Simulation summary

crystal & case & theory & remark & result \\
\hline
amorphous GeSe$_2$ network & reaction Se-Se + H2S → Se-SH + H-Se of one molecule with one Se-Se bond, at one 2.36 Å bond picked as typical, with the attacked Se bonded to 1 Ge and 1 Se, and the leaving Se to 1 Se and 1 Ge at an angle of 101° to the bond & transition-state theory on r2SCAN+rVV10 & not checked against measurements; a learned potential made the glass; other bonds change too; the highest of 2 saddles; a higher saddle may lie on the way; no tunnelling or back reaction & lg A at 25 °C (prefactor A in s⁻¹, incl. ZPVE contribution) 12.5; intrinsic rate constant at 400 °C with the molecule in place at the bond (log10 of the value in s⁻¹) -1.0; log10 of the reaction rate per bond in s⁻¹ at 400 °C, in equilibrium with the gas at 1 bar -6.1; lg A at 400 °C (prefactor A in s⁻¹, incl. ZPVE contribution) 12.3; intrinsic rate constant at 900 °C with the molecule in place at the bond (log10 of the value in s⁻¹) 4.6; log10 of the reaction rate per bond in s⁻¹ at 900 °C, in equilibrium with the gas at 1 bar -1.1 \\
amorphous ZnSnO3 & reaction Sn-O + H2 → Sn-H + H-O of one molecule with one Sn-O bond, at one 2.09 Å bond picked as typical, with the attacked Sn bonded to 6 O, and the leaving O to 2 Sn and 1 Zn at angles of 98° and 108° to the bond & transition-state theory on r2SCAN+rVV10 & not checked against measurements; a learned potential made the glass; other bonds change too; reducing the cations instead may be far more favourable; no tunnelling or back reaction & lg A at 25 °C (prefactor A in s⁻¹, incl. ZPVE contribution) 14.0; lg A at 400 °C (prefactor A in s⁻¹, incl. ZPVE contribution) 13.4; lg A at 900 °C (prefactor A in s⁻¹, incl. ZPVE contribution) 13.2 \\
amorphous Ga$_2$O$_3$ network & reaction Ga-O + H2 → Ga-H + H-O of one molecule with one Ga-O bond, scission of a representative 1.87 Å bond, with 4 O around the attacked gallium and 3 Ga around the leaving oxygen, whose other bonds lie 111° and 121° from it & transition-state theory on r2SCAN+rVV10 & not checked against measurements; a learned potential made the glass; other bonds change too; reducing the cations instead may be far more favourable; rough, as the saddle's unstable mode wasn't resolved; no tunnelling or back reaction & lg A at 25 °C (prefactor A in s⁻¹, incl. ZPVE contribution) 13.5; lg A at 400 °C (prefactor A in s⁻¹, incl. ZPVE contribution) 13.2; lg A at 900 °C (prefactor A in s⁻¹, incl. ZPVE contribution) 13.0 \\
amorphous Si2N2O & reaction Si-N + H2S → Si-SH + H-N of one molecule with one Si-N bond, at one 1.72 Å bond picked for a low transition state, with the attacked Si bonded to 1 O and 3 N, and the leaving N to 3 Si at angles of 87° and 122° to the bond & transition-state theory on r2SCAN+rVV10 & not checked against measurements; a learned potential made the glass; rough, as the saddle's unstable mode wasn't resolved; the attacked bond doesn't fully break; no tunnelling or back reaction & lg A at 900 °C (prefactor A in s⁻¹, incl. ZPVE contribution) 12.4 \\
amorphous WO$_3$ network & reaction W-O + HCl → W-Cl + H-O of one molecule with one W-O bond, scission of a representative 1.81 Å bond, with 4 O around the attacked tungsten and 2 W subtending 124° at the leaving oxygen & transition-state theory on r2SCAN+rVV10 & not checked against measurements; a learned potential made the glass; its cells are open ones, with large voids; the attacked bond doesn't fully break; no tunnelling or back reaction & lg A at 25 °C (prefactor A in s⁻¹, incl. ZPVE contribution) 12.7; lg A at 400 °C (prefactor A in s⁻¹, incl. ZPVE contribution) 12.2; lg A at 900 °C (prefactor A in s⁻¹, incl. ZPVE contribution) 12.0 \\
amorphous Ta2O5 & reaction Ta-O + H2S → Ta-SH + H-O of one molecule with one Ta-O bond, at one 1.84 Å bond picked for a low transition state, with the attacked Ta bonded to 6 O, and the leaving O to 2 Ta at an angle of 141° to the bond & transition-state theory on r2SCAN+rVV10 & not checked against measurements; a learned potential made the glass; other bonds change too; includes the molecule's move from another atom, where it may react more easily; the attacked bond doesn't fully break; a higher saddle may lie on the way; no tunnelling or back reaction & lg A at 25 °C (prefactor A in s⁻¹, incl. ZPVE contribution) 12.3; lg A at 400 °C (prefactor A in s⁻¹, incl. ZPVE contribution) 12.5; lg A at 900 °C (prefactor A in s⁻¹, incl. ZPVE contribution) 12.6 \\